Computed values

1. Zn6NAsBi2 (Fm-3m): PET-OMat-S (machine-learned potential) cell volume per atom 19.7 Å³/atom
2. Ba₃V₂O₆ (#139): MACE-MPA-0 (machine-learned potential) cell volume per atom 16.4 Å³/atom
3. InGa₃N₂As₂ (#160), at 8 GPa: r2SCAN lattice parameter along the a axis 3.546 Å, c 36.55 Å, density ρ 6.280 g/cm³, average nearest-neighbour interatomic distance 2.136 Å
4. LaMnSbO6 (P312), +2% biaxial strain in the (0001) plane, other dimensions held: PBEsol+U net magnetic moment μ 0.33 μB/atom
5. Cu₂CoS₃ (#59), [001] axis strained by +1%, remaining dimensions unchanged: r2SCAN DOS within ~0.4 eV of EF 0.595 states/eV per atom
6. Mn₂NbS₄ (#12): SevenNet-0 (machine-learned potential) cell volume per atom 15.8 Å³/atom
7. Ba2Pd3O5 (Cmmm), at 10 GPa: r2SCAN calculated VBM–CBM gap 0.00 eV
8. AgCu₄CoSn₂ (#25): SevenNet-l3i5 (machine-learned potential) cell volume per atom 14.9 Å³/atom
9. Cd3SnS2Se2 (Pmm2), on the lattice of Pb3SnS2Se2: HSE06 calculated VBM–CBM gap 0.00 eV
10. Mg2Zn3Se4Te (Imm2): r²SCAN-L calculated VBM–CBM gap 1.64 eV
11. Al₃BAs₃Sb (#38): r2SCAN hole effective mass mh* harmonically averaged over directions 0.239 m_0
12. L12 AgCu3 (Pm-3m), on the lattice of PdCu3: r²SCAN+SOC (remark: doubtful: the k-mesh, or the interpolation on it, may be too coarse) DOS within ~0.2 eV of EF 0.316 states/eV per atom, average electron speed at the Fermi level 9.285 10⁵ m/s